Simulation summary

compound & case & method & remark & log10 of the net turnover frequency in s⁻¹ at 150 °C, neglecting competing reactions & log10 of the net turnover frequency in s⁻¹ at 250 °C, neglecting competing reactions & log10 of the net turnover frequency in s⁻¹ at 350 °C, neglecting competing reactions & log10 of the net turnover frequency in s⁻¹ at 450 °C, neglecting competing reactions \\
\hline
amorphous SiO2 with 4.1 OH per nm² & reaction O-H* + LaCp3 → O-La(C5H5)2* + CpH (LaCp3 = tris(cyclopentadienyl)lanthanum), 1.45 nm² cell, gas at 10 Pa & transition-state theory on ωB97M-V//r2SCAN+rVV10 & r2SCAN+rVV10 missed its lab check on sticking probabilities; one patch of a glass that a learned potential made; the slab has a lower form & 4.0 & 4.1 & 4.0 & 3.8 \\